Relaxed structures from a DFT study of C on P's site at the In core of the 30° Shockley partial in InP (F-43m)

They can include metastable forms and reference structures, such as a clean host or a free molecule. Learned potentials proposed many of the starting structures, and made any amorphous part.

The defect in the dipole's cell (CIn288P287, charge -1), relaxed in r2SCAN:
576
Lattice="22.3452 -20.4671 0.9988 21.172 20.4671 -0.9253 0 0 16.707" pbc="T T T"
P 13.005 9.791 -0.402
In 27.556 7.225 -0.253
P 27.518 9.779 -0.256
In 15.43 10.641 -0.282
In 29.917 10.633 -0.346
P 15.458 13.21 -0.267
P 17.899 6.389 -0.225
P 25.151 6.375 -0.191
In 20.317 7.228 -0.187
P 20.287 9.785 -0.209
In 22.7 10.629 -0.203
P 22.7 13.186 -0.168
In 17.886 14.047 -0.183
In 25.106 14.036 -0.201
P 22.819 2.969 -0.099
In 17.974 3.836 -0.148
In 25.222 3.821 -0.117
P 17.955 16.608 -0.098
P 25.129 16.591 -0.119
In 20.381 17.475 -0.069
In 15.863 0.443 0.041
In 22.952 0.416 0.032
P 13.524 -0.479 0.144
In 20.706 -2.982 0.174
In 13.551 -3.033 0.295
In 27.992 -2.984 0.253
P 30.526 -7.229 0.398
P 32.98 -3.749 0.396
In 11.179 -6.565 0.483
In 32.945 -6.334 0.495
P 11.227 -4.05 0.495
P 8.743 -7.291 0.617
In 6.348 -3.009 0.737
In 35.418 -2.923 0.84
P 6.388 -0.445 0.869
In 4.054 0.469 0.984
P 42.922 -0.431 1.076
In 40.524 0.436 1.128
P 35.596 -0.384 1.224
P 4.398 3.003 1.238
In 6.855 3.831 1.304
P 6.918 6.389 1.419
In 35.907 3.882 1.505
P 35.963 6.437 1.542
P 9.972 -0.637 1.638
P 33.495 3.136 1.602
In 9.358 7.203 1.619
P 11.892 2.923 1.721
In 31.166 7.255 1.676
P 31.141 9.808 1.719
In 11.793 10.668 1.669
In 14.304 3.824 1.85
P 14.245 6.383 1.767
P 28.773 6.388 1.828
P 16.652 9.792 1.817
In 26.316 10.627 1.84
In 28.869 3.833 1.875
P 21.532 6.379 1.909
In 16.669 7.231 1.852
In 23.943 7.224 1.898
P 23.908 9.781 1.884
In 19.073 10.634 1.877
P 19.09 13.195 1.908
P 26.307 13.183 1.874
In 21.506 14.046 1.929
P 31.262 -0.449 2.013
P 19.194 2.978 1.963
P 26.462 2.976 1.961
In 21.606 3.823 1.981
P 21.562 16.606 2.015
In 23.975 17.47 1.994
P 24.178 -0.439 2.127
In 12.244 0.412 2.147
In 19.359 0.429 2.142
In 26.57 0.424 2.104
In 21.908 -16.619 2.231
P 16.958 -0.425 2.19
P 19.49 -17.474 2.261
P 21.995 -14.061 2.326
In 24.414 -13.213 2.336
In 21.995 -6.39 2.341
P 21.931 -3.835 2.267
In 17.106 -2.978 2.301
In 24.343 -2.991 2.278
In 33.502 0.69 2.306
In 17.19 -13.189 2.39
P 24.439 -10.653 2.37
P 17.2 -10.636 2.421
In 19.608 -9.791 2.373
In 26.861 -9.811 2.417
P 19.584 -7.235 2.357
P 26.853 -7.25 2.388
In 14.755 -6.402 2.446
P 14.713 -3.847 2.408
P 29.229 -3.842 2.368
In 31.644 -2.952 2.41
In 29.274 -6.401 2.466
In 9.963 -3.101 2.479
P 31.725 -10.685 2.563
In 12.375 -9.814 2.563
P 12.359 -7.266 2.608
P 34.162 -7.221 2.607
In 7.537 -6.441 2.714
In 36.596 -6.4 2.818
P 7.56 -3.889 2.776
In 7.817 0.427 2.804
P 36.659 -3.837 2.903
In 39.105 -3.006 3.001
P 2.96 -0.437 3.089
In 0.571 0.439 3.135
P 39.357 -0.455 3.211
In 36.972 0.389 3.294
P 8.128 2.927 3.376
P 37.089 2.966 3.554
In 34.781 7.275 3.648
In 10.589 3.721 3.75
P 10.582 6.308 3.729
In 32.391 3.982 3.761
P 32.356 6.509 3.785
In 12.999 7.209 3.838
P 13.005 9.785 3.776
In 29.936 10.643 3.821
In 27.568 7.235 3.919
P 27.532 9.79 3.918
In 15.431 10.632 3.899
P 15.457 13.198 3.916
P 15.532 2.973 3.976
P 30.05 2.97 3.971
In 17.958 3.82 4.034
In 25.244 3.824 4.044
P 17.891 6.379 3.954
P 25.163 6.38 3.984
In 20.31 7.225 3.99
P 20.287 9.785 3.968
In 22.702 10.635 3.975
P 22.713 13.196 4.009
In 17.882 14.039 4.001
In 25.124 14.052 3.976
In 30.134 0.396 4.149
P 22.839 2.974 4.074
P 17.946 16.599 4.094
P 25.185 16.614 4.057
In 20.367 17.464 4.115
P 20.596 -0.432 4.221
P 27.747 -0.45 4.222
In 15.664 0.427 4.239
In 22.989 0.423 4.212
P 23.111 -17.471 4.316
In 25.538 -16.614 4.33
In 18.308 -16.619 4.375
P 25.621 -14.056 4.429
In 20.794 -13.205 4.422
P 23.207 -7.241 4.437
In 18.381 -6.389 4.449
P 18.323 -3.836 4.383
P 25.565 -3.846 4.385
In 20.725 -2.984 4.352
In 27.981 -2.995 4.429
P 13.225 -0.434 4.37
P 18.385 -14.059 4.462
In 28.049 -13.212 4.499
P 20.811 -10.645 4.459
P 28.087 -10.648 4.517
In 16.004 -9.793 4.521
In 23.226 -9.799 4.455
P 15.979 -7.243 4.517
In 25.626 -6.403 4.465
P 32.987 -3.73 4.549
In 13.479 -2.983 4.474
P 13.606 -10.651 4.616
In 30.516 -9.801 4.631
P 30.531 -7.224 4.571
In 11.115 -6.355 4.668
In 32.949 -6.318 4.663
P 11.06 -3.766 4.689
P 8.739 -7.269 4.791
In 6.432 -3.003 4.907
In 35.454 -2.974 4.998
P 6.725 -0.442 4.997
In 4.279 0.428 5.131
In 33.601 0.674 5.12
P 42.885 -0.443 5.273
In 40.505 0.437 5.334
P 35.84 -0.467 5.432
P 4.429 2.983 5.405
In 6.873 3.814 5.459
P 6.927 6.378 5.583
In 35.954 3.913 5.658
P 35.983 6.456 5.729
In 9.361 7.203 5.786
In 11.792 10.669 5.842
P 11.842 2.884 5.926
P 33.567 3.121 5.859
P 14.231 6.36 5.948
In 31.151 7.291 5.893
P 31.137 9.832 5.91
In 14.273 3.793 6.039
In 28.835 3.834 6.041
P 28.769 6.39 6.008
In 16.657 7.218 6.029
P 16.648 9.782 5.998
In 26.316 10.62 6.015
P 19.204 2.98 6.134
P 26.442 2.973 6.148
P 21.534 6.379 6.082
In 23.946 7.221 6.071
P 23.908 9.777 6.058
In 19.07 10.629 6.055
P 19.091 13.19 6.088
P 26.302 13.174 6.055
In 21.507 14.046 6.103
P 31.499 -0.368 6.235
In 21.618 3.824 6.152
P 21.567 16.606 6.189
In 23.979 17.479 6.155
P 16.975 -0.432 6.288
P 24.179 -0.439 6.324
In 19.37 0.43 6.28
In 26.571 0.422 6.302
In 21.918 -16.611 6.416
P 19.506 -17.474 6.453
P 21.996 -14.054 6.505
In 24.412 -13.198 6.515
P 24.444 -10.639 6.546
P 19.586 -7.231 6.543
In 21.997 -6.389 6.523
P 14.713 -3.853 6.535
P 21.932 -3.833 6.455
P 29.263 -3.815 6.536
In 17.105 -2.983 6.458
In 24.344 -2.991 6.46
In 17.214 -13.179 6.564
P 17.207 -10.628 6.607
In 19.615 -9.785 6.554
In 26.868 -9.798 6.597
P 26.866 -7.235 6.564
In 14.761 -6.406 6.603
In 29.289 -6.381 6.638
In 31.68 -2.906 6.571
In 12.099 0.399 6.565
P 31.725 -10.686 6.738
In 12.379 -9.819 6.696
P 12.362 -7.272 6.695
P 34.159 -7.219 6.779
In 7.535 -6.463 6.904
In 9.926 -3.098 6.917
In 36.597 -6.417 7.004
P 7.53 -3.914 6.996
P 36.658 -3.855 7.093
In 39.097 -3.002 7.19
P 2.988 -0.425 7.188
In 7.676 0.447 7.229
In 0.592 0.44 7.274
P 39.349 -0.449 7.432
In 36.988 0.469 7.5
P 8.083 2.966 7.576
P 9.927 -0.629 7.747
P 37.108 3.014 7.735
In 34.776 7.3 7.829
In 10.559 3.743 7.941
P 10.572 6.324 7.908
In 32.379 3.933 7.966
P 32.368 6.471 7.969
In 12.995 7.215 8.013
P 13.004 9.791 7.95
In 29.922 10.623 8.02
P 15.562 2.976 8.148
P 17.898 6.39 8.129
In 27.558 7.223 8.103
P 20.287 9.785 8.146
P 27.52 9.775 8.098
In 15.431 10.634 8.08
In 22.7 10.629 8.149
P 15.459 13.201 8.104
P 30.026 3.008 8.156
In 17.974 3.837 8.203
In 25.237 3.822 8.235
P 25.154 6.375 8.165
In 20.317 7.228 8.164
P 22.7 13.186 8.186
In 17.886 14.044 8.179
In 25.107 14.035 8.152
P 25.129 16.59 8.235
In 30.203 0.464 8.274
P 22.831 2.972 8.256
P 17.955 16.606 8.275
In 20.382 17.473 8.294
P 20.552 -0.426 8.403
P 27.825 -0.435 8.388
In 15.86 0.443 8.394
In 22.958 0.42 8.394
P 23.118 -17.471 8.497
In 25.547 -16.615 8.495
In 20.709 -2.978 8.53
P 13.521 -0.48 8.497
In 18.341 -16.606 8.566
P 25.624 -14.057 8.597
P 18.395 -14.05 8.644
In 20.804 -13.198 8.604
P 20.82 -10.64 8.637
In 23.234 -9.793 8.635
P 23.219 -7.235 8.614
In 18.368 -6.382 8.628
In 25.638 -6.393 8.641
P 18.302 -3.826 8.562
P 25.585 -3.834 8.561
In 13.55 -3.034 8.648
In 28.004 -2.988 8.597
In 28.055 -13.224 8.667
P 28.087 -10.656 8.692
In 15.991 -9.784 8.699
P 15.96 -7.23 8.698
P 30.525 -7.229 8.748
P 32.966 -3.746 8.725
P 13.579 -10.616 8.795
In 30.514 -9.807 8.808
In 11.179 -6.566 8.837
In 32.944 -6.337 8.841
P 11.226 -4.051 8.848
P 8.744 -7.3 8.975
In 6.348 -3.009 9.088
In 35.415 -3.002 9.165
P 6.387 -0.446 9.224
In 4.054 0.469 9.343
P 35.722 -0.446 9.544
P 42.936 -0.434 9.454
In 40.544 0.439 9.524
P 4.398 3.004 9.594
In 6.854 3.831 9.657
In 35.972 3.917 9.849
P 6.917 6.39 9.773
In 33.555 0.7 9.916
P 35.971 6.459 9.904
P 9.971 -0.637 9.994
In 9.358 7.204 9.973
In 11.793 10.668 10.021
P 11.892 2.923 10.073
P 33.549 3.173 10.117
P 14.244 6.383 10.12
In 31.17 7.248 10.092
P 31.144 9.801 10.095
In 14.304 3.824 10.202
P 28.771 6.397 10.192
In 16.668 7.229 10.207
P 16.653 9.79 10.178
P 23.907 9.781 10.236
In 19.074 10.633 10.233
In 26.315 10.627 10.192
P 26.307 13.182 10.226
P 19.192 2.979 10.313
P 26.459 2.977 10.331
In 21.604 3.825 10.329
In 28.854 3.848 10.264
P 21.53 6.38 10.261
In 23.94 7.226 10.25
P 19.091 13.193 10.267
In 21.507 14.044 10.284
In 23.977 17.469 10.35
P 31.393 -0.419 10.449
P 21.564 16.603 10.375
P 16.953 -0.425 10.543
P 24.203 -0.434 10.481
In 12.243 0.412 10.5
In 19.353 0.43 10.494
In 26.602 0.427 10.461
In 21.919 -16.615 10.602
P 21.939 -3.83 10.622
In 24.352 -2.987 10.634
P 19.501 -17.471 10.657
P 21.999 -14.057 10.686
In 17.205 -13.179 10.742
In 24.418 -13.208 10.692
P 24.444 -10.646 10.725
In 19.613 -9.785 10.726
P 19.588 -7.23 10.711
P 26.863 -7.238 10.743
In 22 -6.386 10.695
P 29.251 -3.822 10.719
In 17.105 -2.978 10.655
P 17.204 -10.629 10.775
In 26.867 -9.802 10.772
In 14.755 -6.403 10.801
In 29.286 -6.39 10.818
P 14.712 -3.848 10.762
In 9.963 -3.101 10.833
In 31.68 -2.972 10.774
P 31.724 -10.684 10.918
In 12.376 -9.817 10.918
P 12.359 -7.269 10.961
P 34.158 -7.218 10.959
In 7.537 -6.44 11.066
P 7.56 -3.889 11.128
In 36.589 -6.394 11.183
In 7.819 0.429 11.157
P 36.633 -3.82 11.276
In 39.082 -2.996 11.36
P 2.964 -0.438 11.451
In 0.577 0.44 11.507
P 39.282 -0.435 11.577
In 36.923 0.507 11.68
P 8.13 2.929 11.729
P 37.035 3.041 11.971
In 34.771 7.271 12.027
In 10.591 3.723 12.103
P 10.583 6.309 12.082
P 13.005 9.788 12.129
P 32.377 6.416 12.167
In 13 7.211 12.191
In 29.93 10.655 12.181
P 15.531 2.973 12.328
P 17.89 6.378 12.308
P 25.156 6.384 12.337
In 20.309 7.224 12.343
In 27.559 7.241 12.284
P 20.288 9.783 12.322
P 27.528 9.795 12.273
In 15.429 10.64 12.255
In 22.702 10.634 12.328
P 15.453 13.209 12.277
In 25.126 14.051 12.329
P 22.826 2.974 12.425
P 30.06 3.019 12.364
In 17.957 3.819 12.386
In 25.225 3.83 12.401
In 32.474 3.869 12.423
P 22.716 13.194 12.362
In 17.88 14.047 12.354
P 17.935 16.609 12.446
P 25.189 16.613 12.41
In 30.164 0.484 12.536
In 20.361 17.466 12.468
P 20.591 -0.435 12.568
P 27.8 -0.441 12.573
In 15.662 0.427 12.593
In 22.983 0.423 12.553
P 23.118 -17.471 12.683
In 25.543 -16.612 12.689
P 18.323 -3.839 12.736
P 25.581 -3.835 12.74
In 20.724 -2.987 12.705
P 13.223 -0.434 12.723
In 18.286 -16.607 12.758
P 18.38 -14.051 12.823
P 25.622 -14.054 12.785
In 20.792 -13.201 12.779
P 20.811 -10.642 12.814
In 23.227 -9.795 12.81
P 23.213 -7.236 12.791
In 18.379 -6.393 12.804
In 25.633 -6.395 12.82
In 13.479 -2.983 12.828
In 28.002 -2.991 12.788
In 28.05 -13.211 12.853
P 28.086 -10.647 12.872
In 16.002 -9.8 12.878
P 15.977 -7.249 12.871
P 30.524 -7.224 12.929
P 32.965 -3.75 12.921
P 13.601 -10.656 12.971
In 30.513 -9.802 12.987
In 11.115 -6.356 13.022
In 32.945 -6.341 13.025
P 11.06 -3.766 13.042
P 8.736 -7.261 13.146
In 6.434 -3.001 13.259
In 35.393 -2.934 13.355
P 6.731 -0.442 13.351
In 4.287 0.428 13.486
P 42.853 -0.439 13.627
P 35.607 -0.363 13.718
In 40.466 0.442 13.692
P 4.436 2.983 13.76
In 6.879 3.815 13.813
P 6.929 6.379 13.936
In 35.662 3.855 14.065
P 35.943 6.409 14.096
In 9.363 7.204 14.14
In 33.536 1.013 14.235
C 33.563 3.162 14.216
In 31.165 7.289 14.243
In 11.794 10.668 14.198
P 11.843 2.886 14.28
P 14.232 6.361 14.302
P 16.649 9.783 14.349
P 31.135 9.831 14.256
In 14.275 3.794 14.393
In 28.804 3.843 14.435
P 21.531 6.378 14.436
P 28.77 6.399 14.36
In 16.658 7.219 14.383
In 23.941 7.223 14.427
P 23.906 9.778 14.413
In 19.071 10.629 14.407
In 26.313 10.623 14.37
P 19.093 13.191 14.436
P 26.301 13.176 14.409
P 19.198 2.978 14.487
P 26.418 2.973 14.498
In 21.609 3.824 14.505
In 21.509 14.046 14.455
P 21.569 16.606 14.536
In 23.981 17.479 14.506
P 16.973 -0.434 14.64
P 31.454 -0.364 14.629
In 19.368 0.428 14.63
In 26.551 0.422 14.635
P 24.164 -0.444 14.661
P 19.494 -17.473 14.818
In 21.909 -16.61 14.774
P 21.93 -3.839 14.806
In 17.104 -2.985 14.81
In 24.341 -2.995 14.812
P 21.993 -14.053 14.861
In 17.174 -13.212 14.925
In 24.41 -13.197 14.87
P 24.444 -10.638 14.901
In 19.6 -9.8 14.908
P 19.58 -7.242 14.896
P 26.869 -7.229 14.92
In 21.991 -6.396 14.876
P 14.712 -3.855 14.888
P 29.272 -3.799 14.903
In 12.103 0.401 14.92
P 17.192 -10.653 14.961
In 26.868 -9.794 14.952
P 12.361 -7.272 15.049
In 14.76 -6.408 14.957
In 29.293 -6.373 15
In 31.702 -2.925 14.969
P 31.726 -10.685 15.091
In 12.377 -9.819 15.051
P 34.159 -7.219 15.139
In 7.531 -6.455 15.257
P 7.53 -3.908 15.349
In 9.928 -3.098 15.27
In 36.585 -6.377 15.352
P 36.624 -3.804 15.443
In 39.076 -2.991 15.538
P 2.987 -0.425 15.535
In 0.59 0.439 15.615
In 7.68 0.448 15.582
P 39.247 -0.431 15.764
In 36.865 0.477 15.876
P 8.086 2.966 15.93
P 9.931 -0.628 16.098
P 37.028 3.025 16.065
In 32.504 3.852 16.059
In 34.753 7.301 16.181
In 10.561 3.743 16.296
P 10.574 6.324 16.261
P 32.371 6.414 16.287
In 12.996 7.215 16.367
P 15.562 2.976 16.503
P 30.083 3.029 16.475
In 30.117 0.49 16.642
P 27.758 -0.439 16.725
P 23.123 -17.473 16.844
In 25.55 -16.615 16.846
P 20.547 -0.43 16.753
In 18.271 -16.612 16.901
P 25.625 -14.057 16.949
P 18.299 -3.83 16.914
P 25.576 -3.84 16.914
P 18.378 -14.058 16.998
In 20.788 -13.205 16.956
In 28.056 -13.224 17.019
P 28.087 -10.657 17.045
P 20.812 -10.647 16.99
In 23.226 -9.799 16.988
P 23.213 -7.241 16.967
In 18.365 -6.386 16.98
In 25.63 -6.398 16.996
In 15.987 -9.79 17.052
P 15.958 -7.235 17.051
P 13.576 -10.616 17.15
In 30.514 -9.806 17.161
